Relaxed structures from a DFT study of interstitial Ni in B4C (Cm)

They can include metastable forms and reference structures, such as a clean host or a free molecule. Learned potentials proposed many of the starting structures, and made any amorphous part.

A periodic cell (B96C24Ni, charge +4), relaxed in DD-RSH-CAM:
121
Lattice="-4.8622 0 8.8409 -8.7521 -5.594 -0.0004 8.7521 -5.594 0.0004" pbc="T T T"
B 0.867 -9.749 0.503
B -3.514 -6.961 0.51
B 0.875 -7.034 0.5
B 5.212 -6.914 0.526
B -3.538 -4.273 0.521
B 0.888 -4.159 0.49
B 5.241 -4.229 0.51
B 0.893 -1.438 0.49
B -2.009 -9.289 1.326
B -2.009 -7.499 1.321
B -6.362 -6.497 1.325
B 2.36 -6.479 1.319
B -6.393 -4.713 1.315
B 2.388 -4.693 1.322
B -2.081 -3.696 1.342
B -2.089 -1.905 1.344
B -0.58 -10.266 1.421
B -4.949 -7.489 1.42
B -0.581 -6.516 1.417
B -0.539 -4.749 1.413
B 3.804 -3.701 1.423
B -0.532 -0.842 1.424
B 3.793 -7.485 1.456
B -4.957 -3.698 1.457
B 0.941 -9.745 2.265
B -7.774 -7.008 2.292
B -3.437 -6.97 2.256
B 0.94 -7.035 2.261
B 5.287 -6.953 2.302
B -3.463 -4.236 2.298
B 0.966 -4.182 2.292
B 5.318 -4.22 2.256
Ni -0.574 -2.788 2.302
B -2.554 -8.391 2.778
B -6.929 -5.577 2.803
B 1.819 -5.61 2.801
B -4.345 -8.392 2.891
B -8.724 -5.558 2.919
B 0.025 -5.632 2.914
B -4.402 -2.799 2.939
B -2.616 -2.797 2.873
C 1.075 -8.39 3.081
C -3.308 -5.609 3.088
C 5.444 -5.581 3.093
C 1.06 -2.798 3.16
B -0.271 -8.39 3.567
B -4.651 -5.607 3.572
B 4.099 -5.58 3.571
C -1.614 -8.391 4.068
C -5.994 -5.588 4.08
C 2.755 -5.597 4.078
C -1.522 -2.798 4.09
B -2.446 -11.169 4.4
B -6.744 -8.391 4.405
C -5.045 -8.388 4.386
B 1.928 -8.391 4.415
C -9.468 -5.561 4.378
B -2.447 -5.617 4.398
C -0.719 -5.622 4.373
C -5.106 -2.794 4.404
B 0.095 -2.809 4.625
B -1.57 -9.739 4.934
B -1.567 -7.042 4.93
B 2.801 -6.956 4.944
B -5.929 -6.934 4.93
B 2.824 -4.253 4.928
B -5.948 -4.229 4.942
B -1.565 -4.19 4.912
B -1.559 -1.406 4.913
B -4.439 -9.299 5.748
B -4.439 -7.486 5.748
B -8.847 -6.489 5.717
B -0.049 -6.504 5.745
B -8.803 -4.684 5.747
B -0.099 -4.7 5.709
B -3.011 -10.282 5.842
B -7.388 -7.493 5.822
B 1.364 -7.483 5.847
B -3.009 -6.501 5.843
B -3.022 -4.679 5.833
B -7.388 -3.702 5.847
B -4.443 -3.696 5.756
B 1.365 -3.688 5.822
B -4.444 -1.899 5.755
B -3.018 -0.916 5.834
B -1.485 -9.764 6.686
B -5.867 -6.955 6.692
B -1.478 -7.015 6.681
B 2.878 -6.968 6.689
B -5.873 -4.217 6.686
B -1.505 -4.169 6.682
B 2.884 -4.233 6.69
B -1.504 -1.422 6.681
B -5.019 -8.391 7.208
B -9.368 -5.601 7.206
B -0.612 -5.583 7.2
B -4.995 -2.796 7.205
B -6.809 -8.391 7.329
B -11.164 -5.599 7.312
B -2.412 -5.59 7.309
B -6.793 -2.798 7.323
C -1.359 -8.384 7.513
C -5.745 -5.591 7.505
C 3.008 -5.594 7.506
C -1.349 -2.796 7.487
B -2.716 -8.391 7.972
B -7.089 -5.583 7.985
B 1.664 -5.604 7.987
B -2.7 -2.797 7.952
C -4.061 -8.394 8.479
C -8.431 -5.602 8.493
C 0.321 -5.584 8.493
C -4.037 -2.797 8.487
C -7.527 -8.39 8.803
B -0.498 -8.39 8.828
C -11.886 -5.594 8.797
B -4.859 -5.602 8.809
C -3.132 -5.591 8.794
B 3.891 -5.59 8.811
C -7.545 -2.798 8.802
B -0.499 -2.799 8.822

A periodic cell (B96C24Ni, charge +4, net moment 2 μB), relaxed in DD-RSH-CAM with forces of up to 0.24 eV/Å left:
121
Lattice="-4.8622 0 8.8409 -8.7521 -5.594 -0.0004 8.7521 -5.594 0.0004" pbc="T T T"
B 0.865 -9.743 0.503
B -3.512 -6.955 0.504
B 0.869 -7.04 0.502
B 5.187 -6.93 0.513
B -3.564 -4.258 0.511
B 0.889 -4.164 0.507
B 5.243 -4.236 0.504
B 0.893 -1.433 0.506
B -2.012 -9.28 1.325
B -2.008 -7.509 1.321
B -6.364 -6.474 1.328
B 2.36 -6.493 1.328
B -6.394 -4.702 1.321
B 2.386 -4.716 1.327
B -2.079 -3.741 1.295
B -2.085 -1.862 1.292
B -0.567 -10.272 1.432
B -4.941 -7.496 1.423
B 3.784 -7.495 1.445
B -0.571 -6.508 1.43
B -0.574 -4.746 1.409
B -4.965 -3.688 1.448
B 3.808 -3.695 1.426
B -0.57 -0.842 1.414
B 0.946 -9.741 2.267
B -7.734 -7.002 2.311
B -3.435 -6.965 2.26
B 0.943 -7.038 2.264
B 5.291 -6.956 2.286
B -3.46 -4.233 2.284
B 1.007 -4.188 2.311
B 5.319 -4.225 2.26
Ni -0.6 -2.787 2.33
B -2.555 -8.392 2.785
B -6.924 -5.563 2.802
B 1.824 -5.623 2.8
B -4.341 -8.393 2.9
B -8.722 -5.567 2.92
B 0.026 -5.62 2.916
B -4.386 -2.798 2.935
B -2.607 -2.798 2.851
C 1.082 -8.39 3.091
C -3.304 -5.604 3.081
C 5.447 -5.587 3.084
C 1.098 -2.799 3.139
B -0.265 -8.389 3.575
B -4.645 -5.595 3.573
B 4.104 -5.592 3.573
C -1.612 -8.39 4.067
C -5.986 -5.582 4.082
C 2.762 -5.604 4.08
C -1.537 -2.799 4.121
B -6.73 -8.389 4.398
C -5.039 -8.388 4.393
B 1.934 -8.392 4.419
C -9.471 -5.57 4.378
B -2.449 -5.61 4.398
C -0.72 -5.616 4.375
B 6.304 -5.581 4.4
C -5.1 -2.796 4.405
B 0.117 -2.805 4.599
B -1.571 -9.744 4.929
B -1.568 -7.037 4.927
B 2.808 -6.959 4.946
B -5.924 -6.932 4.93
B 2.825 -4.256 4.928
B -5.943 -4.228 4.946
B -1.578 -4.182 4.924
B -1.572 -1.414 4.926
B -8.851 -6.493 5.716
B -0.049 -6.502 5.742
B -8.802 -4.687 5.742
B -0.102 -4.696 5.708
B -3.011 -10.281 5.839
B -4.439 -9.301 5.751
B -7.384 -7.491 5.812
B -4.437 -7.486 5.752
B 1.367 -7.481 5.847
B -3.01 -6.501 5.842
B -3.025 -4.683 5.842
B -7.386 -3.702 5.85
B -4.441 -3.698 5.764
B 1.368 -3.688 5.813
B -4.44 -1.9 5.761
B -3.022 -0.911 5.844
B -1.486 -9.763 6.68
B -5.866 -6.953 6.691
B -1.48 -7.016 6.677
B 2.879 -6.968 6.692
B -5.873 -4.217 6.692
B -1.508 -4.171 6.687
B 2.883 -4.233 6.689
B -1.508 -1.42 6.687
B -5.021 -8.39 7.209
B -9.367 -5.601 7.202
B -0.612 -5.583 7.197
B -4.997 -2.795 7.212
B -6.811 -8.39 7.319
B -11.162 -5.594 7.314
B -2.411 -5.592 7.312
B -6.799 -2.796 7.322
C -1.367 -8.384 7.503
C -5.745 -5.594 7.509
C 3.008 -5.591 7.509
C -1.362 -2.796 7.49
B -2.722 -8.39 7.962
B -7.09 -5.577 7.988
B 1.662 -5.61 7.987
B -2.712 -2.798 7.964
C -4.064 -8.392 8.482
C -8.436 -5.597 8.491
C 0.315 -5.591 8.49
C -4.046 -2.798 8.505
C -7.529 -8.391 8.794
B -0.516 -8.391 8.826
C -11.889 -5.597 8.797
B -4.861 -5.599 8.812
C -3.135 -5.59 8.798
B 3.89 -5.592 8.812
C -7.55 -2.798 8.794
B -0.502 -2.799 8.817

A periodic cell (B96C24Ni, charge -4), relaxed in DD-RSH-CAM with forces of up to 0.13 eV/Å left:
121
Lattice="-4.8622 0 8.8409 -8.7521 -5.594 -0.0004 8.7521 -5.594 0.0004" pbc="T T T"
C -7.019 -5.604 -0.001
B -0.006 -0.005 0.02
B 0.94 -7.046 0.45
B 0.885 -9.765 0.536
B -3.474 -6.956 0.516
B 5.255 -6.928 0.492
B -3.505 -4.202 0.509
B 0.904 -4.15 0.529
B 5.28 -4.236 0.484
B 0.88 -1.448 0.559
B -1.974 -9.304 1.335
B -1.959 -7.515 1.327
B 2.43 -6.487 1.271
B -0.542 -4.676 1.312
B 2.414 -4.691 1.307
B -1.987 -3.654 1.289
B -1.995 -1.872 1.34
B -0.551 -10.286 1.445
B -4.929 -7.494 1.419
B 3.824 -7.465 1.387
B -6.371 -6.522 1.384
B -0.492 -6.542 1.365
B -6.372 -4.712 1.354
B -4.963 -3.679 1.399
B 3.836 -3.706 1.397
B -0.561 -0.907 1.453
B 1.061 -7.096 2.166
B -3.418 -6.988 2.239
B -3.468 -4.191 2.234
B 5.336 -4.214 2.248
B 5.314 -6.948 2.253
B -7.799 -4.174 2.305
B 0.988 -4.192 2.281
B 0.912 -1.478 2.346
B 1.886 -5.618 2.731
B -2.52 -8.405 2.791
B -6.888 -5.608 2.82
B -2.562 -2.748 2.806
B -4.337 -8.389 2.881
B 0.173 -5.793 2.906
B -8.712 -5.596 2.927
B -4.364 -2.783 2.885
C -3.365 -5.611 2.954
Ni -1.473 -4.795 3.019
C 1.051 -8.407 3.073
C 5.46 -5.579 3.093
C 0.97 -2.868 3.171
B 4.124 -5.576 3.58
B -0.245 -7.929 3.748
B -0.383 -3.347 3.814
B -4.459 -5.492 3.872
C -1.648 -8.447 4.099
C -5.926 -5.563 4.113
C 2.786 -5.588 4.077
C -1.69 -2.673 4.124
C -0.289 -6.485 4.218
B -2.434 -11.168 4.438
C -5.078 -8.378 4.385
B 1.927 -8.37 4.399
C -9.449 -5.565 4.412
C -5.092 -2.775 4.4
B 1.928 -2.791 4.415
B -2.704 -5.526 4.469
B -1.683 -7.003 4.838
B -1.581 -9.739 4.933
B 2.831 -6.953 4.95
B -5.924 -6.932 4.947
B 2.805 -4.215 4.939
B -1.556 -1.381 4.943
B -5.961 -4.206 4.961
B -1.643 -4.049 4.97
B 0.065 -6.374 5.745
B -4.435 -9.287 5.754
B -4.423 -7.502 5.769
B -8.8 -6.46 5.767
B -8.815 -4.66 5.764
B -0.095 -4.511 5.788
B -4.456 -3.657 5.798
B -4.412 -1.883 5.781
B -3.004 -10.267 5.864
B -7.358 -7.448 5.857
B 1.411 -7.43 5.933
B -3.008 -6.501 5.862
B -3.092 -4.629 5.865
B -7.389 -3.657 5.862
B 1.37 -3.645 5.896
B -2.99 -0.881 5.876
B -1.469 -6.971 6.636
B -1.488 -9.735 6.692
B -10.228 -6.976 6.698
B -5.846 -6.96 6.688
B -5.872 -4.193 6.703
B 2.894 -4.215 6.689
B -1.504 -4.104 6.707
B -5.817 -1.361 6.706
B -4.977 -8.395 7.207
B -9.36 -5.561 7.213
B -0.631 -5.529 7.153
B -4.976 -2.779 7.232
B -6.758 -8.374 7.33
B -11.158 -5.574 7.346
B -2.431 -5.535 7.291
B -6.757 -2.775 7.341
C -1.317 -8.347 7.491
C -5.714 -5.588 7.5
C 3.03 -5.583 7.527
C -1.343 -2.725 7.542
B 1.619 -5.655 7.794
B -2.669 -8.359 7.915
B -7.049 -5.566 8.003
B -2.682 -2.815 7.984
C -3.995 -8.427 8.461
C -8.396 -5.575 8.496
C 0.334 -5.581 8.453
C -4.018 -2.79 8.507
B -9.211 -8.38 8.829
C -7.484 -8.394 8.805
B -0.477 -8.364 8.812
B -4.827 -5.607 8.805
C -3.103 -5.578 8.773
C -7.501 -2.757 8.807

A periodic cell (B96C24Ni, charge +3, net moment 1 μB), relaxed in DD-RSH-CAM with forces of up to 0.11 eV/Å left:
121
Lattice="-4.8622 0 8.8409 -8.7521 -5.594 -0.0004 8.7521 -5.594 0.0004" pbc="T T T"
B 0.872 -9.761 0.513
B -3.505 -6.968 0.512
B 0.876 -7.049 0.511
B 5.196 -6.948 0.517
B -3.555 -4.26 0.515
B 0.894 -4.178 0.511
B 5.249 -4.241 0.512
B 0.897 -1.44 0.515
B -1.997 -9.302 1.333
B -1.997 -7.508 1.328
B -6.354 -6.498 1.337
B 2.375 -6.515 1.338
B -6.377 -4.699 1.336
B 2.396 -4.715 1.333
B -2.062 -3.77 1.289
B -2.065 -1.847 1.291
B -0.569 -10.273 1.43
B -4.942 -7.493 1.422
B 3.789 -7.495 1.439
B -0.568 -6.531 1.428
B -0.58 -4.749 1.402
B -4.963 -3.712 1.44
B 3.81 -3.717 1.424
B -0.574 -0.869 1.413
B 0.951 -9.761 2.267
B -7.736 -7.009 2.305
B -3.427 -6.98 2.257
B 0.95 -7.045 2.264
B 5.299 -6.969 2.282
B -3.453 -4.24 2.28
B 1.011 -4.204 2.306
B 5.326 -4.23 2.258
Ni -0.609 -2.807 2.35
B -2.549 -8.402 2.779
B -6.92 -5.578 2.796
B 1.829 -5.633 2.794
B -4.336 -8.402 2.892
B -8.72 -5.581 2.912
B 0.029 -5.631 2.908
B -4.379 -2.808 2.926
B -2.6 -2.807 2.852
C 1.083 -8.402 3.094
C -3.301 -5.615 3.085
C 5.451 -5.596 3.089
C 1.1 -2.813 3.142
B -0.265 -8.404 3.566
B -4.644 -5.603 3.563
B 4.106 -5.604 3.564
C -1.608 -8.402 4.07
C -5.982 -5.592 4.082
C 2.767 -5.614 4.081
C -1.535 -2.809 4.134
B -6.726 -8.398 4.402
C -5.033 -8.399 4.391
C -9.464 -5.581 4.38
B -2.444 -5.621 4.4
C -0.714 -5.628 4.375
B 6.31 -5.592 4.404
B -6.811 -2.809 4.417
C -5.09 -2.807 4.404
B 0.12 -2.834 4.575
B -1.565 -9.755 4.932
B -1.562 -7.049 4.929
B 2.816 -6.97 4.946
B -5.919 -6.942 4.931
B 2.831 -4.266 4.93
B -5.935 -4.239 4.947
B -1.573 -4.197 4.931
B -1.565 -1.421 4.934
B -8.841 -6.499 5.722
B -0.042 -6.514 5.745
B -8.796 -4.696 5.746
B -0.095 -4.71 5.71
B -3.004 -10.291 5.844
B -4.433 -9.311 5.752
B -7.38 -7.5 5.816
B -4.431 -7.497 5.753
B 1.376 -7.493 5.847
B -3.002 -6.512 5.846
B -3.018 -4.696 5.846
B -4.434 -3.709 5.767
B 1.374 -3.698 5.816
B -4.432 -1.91 5.764
B -3.014 -0.921 5.849
B -7.378 -3.712 5.85
B -1.479 -9.773 6.686
B -5.859 -6.964 6.694
B -1.473 -7.026 6.682
B 2.887 -6.979 6.694
B -5.865 -4.228 6.694
B -1.5 -4.183 6.692
B 2.891 -4.245 6.692
B -1.498 -1.429 6.693
B -5.012 -8.402 7.211
B -9.358 -5.609 7.207
B -0.603 -5.595 7.202
B -4.988 -2.806 7.216
B -6.804 -8.401 7.326
B -11.155 -5.605 7.323
B -2.404 -5.603 7.318
B -6.791 -2.807 7.324
C -1.36 -8.394 7.508
C -5.736 -5.606 7.513
C 3.017 -5.603 7.513
C -1.351 -2.807 7.495
B -2.711 -8.404 7.979
B -7.078 -5.589 8.004
B 1.675 -5.618 8.003
B -2.698 -2.806 7.98
C -4.056 -8.405 8.486
C -8.427 -5.607 8.494
C 0.326 -5.6 8.493
C -4.035 -2.808 8.507
C -7.518 -8.401 8.805
B -0.504 -8.401 8.834
C -11.879 -5.607 8.81
B -4.849 -5.612 8.819
C -3.125 -5.603 8.807
C -7.535 -2.807 8.803
B -0.491 -2.809 8.828
B -4.852 -0.009 8.822

A periodic cell (B96C24Ni, charge +2), relaxed in DD-RSH-CAM with forces of up to 0.13 eV/Å left:
121
Lattice="-4.8622 0 8.8409 -8.7521 -5.594 -0.0004 8.7521 -5.594 0.0004" pbc="T T T"
B 0.875 -9.76 0.515
B -3.504 -6.967 0.514
B 0.88 -7.048 0.512
B 5.207 -6.956 0.526
B -3.54 -4.252 0.522
B 0.895 -4.173 0.51
B 5.253 -4.243 0.514
B 0.898 -1.444 0.512
B -1.993 -9.302 1.331
B -1.994 -7.505 1.328
B -6.358 -6.502 1.337
B 2.378 -6.514 1.339
B -6.375 -4.7 1.338
B 2.393 -4.713 1.333
B -2.037 -3.756 1.301
B -2.04 -1.858 1.3
B -0.565 -10.28 1.427
B -4.942 -7.494 1.422
B 3.793 -7.495 1.439
B -0.564 -6.525 1.425
B -0.57 -4.731 1.403
B -4.958 -3.715 1.439
B 3.812 -3.718 1.423
B -0.569 -0.886 1.406
B 0.948 -9.767 2.27
B -7.746 -7.018 2.295
B -3.426 -6.98 2.259
B 0.95 -7.04 2.265
B 5.301 -6.971 2.287
B -3.448 -4.238 2.283
B 1.003 -4.197 2.293
B 5.328 -4.23 2.259
Ni -0.633 -2.803 2.413
B -2.548 -8.401 2.778
B -6.926 -5.585 2.793
B 1.826 -5.626 2.79
B -4.338 -8.403 2.891
B -8.721 -5.591 2.905
B 0.03 -5.625 2.9
B -4.374 -2.809 2.923
B -2.597 -2.807 2.879
C 1.084 -8.402 3.092
C -3.3 -5.615 3.088
C 5.452 -5.595 3.092
C 1.084 -2.816 3.13
B -0.263 -8.404 3.563
B -4.645 -5.602 3.559
B 4.106 -5.604 3.56
C -1.607 -8.402 4.069
C -5.982 -5.593 4.078
C 2.767 -5.612 4.077
C -1.526 -2.807 4.141
B -6.739 -8.398 4.393
C -5.04 -8.398 4.388
C -9.463 -5.583 4.384
B -2.443 -5.621 4.407
C -0.713 -5.626 4.378
B 6.311 -5.593 4.41
B 0.086 -2.853 4.447
B -6.807 -2.808 4.414
C -5.084 -2.805 4.405
B -1.565 -9.754 4.937
B -1.56 -7.05 4.932
B 2.816 -6.968 4.946
B -5.925 -6.945 4.929
B 2.827 -4.261 4.927
B -5.934 -4.239 4.945
B -1.587 -4.191 4.944
B -1.575 -1.424 4.944
B -8.839 -6.488 5.727
B -0.046 -6.516 5.749
B -0.095 -4.718 5.712
B -3.007 -10.288 5.848
B -4.437 -9.309 5.753
B -7.391 -7.497 5.811
B -4.435 -7.498 5.754
B 1.374 -7.494 5.845
B -3.004 -6.516 5.848
B -8.801 -4.692 5.753
B -7.379 -3.712 5.847
B -4.434 -3.708 5.769
B 1.362 -3.696 5.808
B -4.433 -1.909 5.768
B -3.019 -4.704 5.851
B -3.014 -0.913 5.852
B -1.483 -9.77 6.69
B -5.866 -6.966 6.69
B -1.476 -7.03 6.684
B 2.884 -6.979 6.695
B -5.867 -4.228 6.692
B -1.5 -4.187 6.693
B 2.884 -4.242 6.687
B -1.497 -1.425 6.692
B -5.015 -8.402 7.207
B -9.359 -5.603 7.21
B -0.603 -5.6 7.205
B -4.99 -2.807 7.216
B -6.809 -8.401 7.318
B -11.157 -5.601 7.324
B -2.405 -5.609 7.321
B -6.793 -2.808 7.325
C -1.359 -8.396 7.515
C -5.735 -5.606 7.51
C 3.018 -5.601 7.511
C -1.345 -2.807 7.497
B -2.712 -8.403 7.981
B -7.073 -5.587 8.009
B 1.68 -5.621 8.011
B -2.692 -2.805 7.973
C -4.058 -8.403 8.483
C -8.421 -5.603 8.499
C 0.331 -5.604 8.498
C -4.028 -2.807 8.497
C -7.516 -8.4 8.804
C -11.874 -5.597 8.811
B -4.844 -5.61 8.82
C -3.12 -5.61 8.808
B -9.251 -2.808 8.838
C -7.533 -2.807 8.808
B -0.487 -2.809 8.828
B -4.845 -0.01 8.822

A periodic cell (B96C24Ni, charge +2, net moment 2 μB), relaxed in DD-RSH-CAM with forces of up to 0.21 eV/Å left:
121
Lattice="-4.8622 0 8.8409 -8.7521 -5.594 -0.0004 8.7521 -5.594 0.0004" pbc="T T T"
B 0.873 -9.754 0.52
B 0.876 -7.054 0.518
B -3.508 -6.969 0.514
B 5.194 -6.949 0.513
B -3.555 -4.26 0.511
B 0.898 -4.189 0.517
B 5.247 -4.241 0.514
B 0.899 -1.429 0.52
B -1.998 -9.3 1.329
B -1.998 -7.508 1.326
B -6.353 -6.491 1.34
B 2.375 -6.523 1.344
B -6.377 -4.692 1.342
B 2.399 -4.725 1.336
B -2.074 -3.764 1.28
B -2.077 -1.855 1.279
B -0.569 -10.268 1.431
B -4.942 -7.492 1.429
B 3.789 -7.499 1.439
B -0.568 -6.536 1.431
B -0.58 -4.76 1.407
B -4.962 -3.71 1.439
B 3.81 -3.718 1.431
B -0.579 -0.853 1.413
B 0.948 -9.762 2.275
B -7.73 -7.003 2.306
B -3.425 -6.979 2.261
B 0.948 -7.044 2.272
B 5.3 -6.973 2.282
B -3.45 -4.237 2.279
B 1.019 -4.21 2.306
B 5.328 -4.231 2.261
Ni -0.588 -2.801 2.264
B -2.546 -8.401 2.778
B -6.918 -5.577 2.799
B 1.832 -5.635 2.797
B -2.578 -2.808 2.833
B -4.33 -8.402 2.9
B -8.724 -5.583 2.914
B 0.027 -5.629 2.911
B -4.365 -2.809 2.927
C 1.081 -8.403 3.101
C -3.297 -5.612 3.087
C 5.455 -5.599 3.09
C 1.136 -2.814 3.15
B -0.265 -8.403 3.58
B -4.639 -5.602 3.567
B 4.112 -5.605 3.567
C -1.611 -8.402 4.073
C -5.976 -5.59 4.084
C 2.773 -5.616 4.083
C -1.503 -2.807 4.136
B 0.08 -2.837 4.318
B -6.692 -8.398 4.388
C -5.017 -8.399 4.404
C -9.464 -5.587 4.389
B -2.442 -5.613 4.411
C -0.714 -5.623 4.386
B 6.311 -5.6 4.413
B -6.804 -2.809 4.419
C -5.081 -2.807 4.41
B -1.565 -9.756 4.939
B -1.563 -7.048 4.937
B -5.912 -6.944 4.938
B 2.838 -4.263 4.936
B -1.597 -4.178 4.948
B -1.587 -1.437 4.948
B 2.819 -6.97 4.95
B -5.932 -4.239 4.95
B -8.835 -6.489 5.725
B -0.089 -4.72 5.713
B -4.429 -9.31 5.764
B -7.387 -7.497 5.806
B -4.427 -7.498 5.764
B 1.373 -7.493 5.846
B -0.05 -6.516 5.754
B -8.804 -4.694 5.756
B -7.38 -3.713 5.848
B -4.434 -3.709 5.777
B 1.364 -3.697 5.803
B -4.432 -1.91 5.775
B -3.004 -10.29 5.854
B -3.003 -6.513 5.855
B -3.019 -4.703 5.856
B -3.016 -0.913 5.857
B -1.485 -9.773 6.69
B -5.867 -6.969 6.692
B -1.481 -7.028 6.687
B 2.883 -6.978 6.698
B -5.869 -4.23 6.698
B -1.499 -4.184 6.691
B 2.882 -4.239 6.689
B -1.497 -1.429 6.691
B -5.014 -8.401 7.212
B -9.361 -5.607 7.204
B -0.606 -5.597 7.2
B -4.994 -2.807 7.225
B -6.811 -8.4 7.314
B -11.156 -5.603 7.326
B -2.403 -5.606 7.324
B -6.798 -2.807 7.32
C -1.369 -8.399 7.511
C -5.736 -5.607 7.517
C 3.015 -5.601 7.516
C -1.356 -2.807 7.505
B -2.72 -8.402 7.972
B -7.08 -5.597 8.001
B 1.672 -5.612 8.001
B -2.702 -2.806 7.985
C -4.059 -8.403 8.49
C -8.428 -5.608 8.494
C 0.324 -5.6 8.493
C -4.039 -2.808 8.518
C -7.521 -8.401 8.802
B -0.511 -8.402 8.833
C -11.875 -5.597 8.816
B -4.85 -5.619 8.825
C -3.121 -5.614 8.814
C -7.549 -2.806 8.791
B -0.495 -2.809 8.833
B -4.853 -0.001 8.826
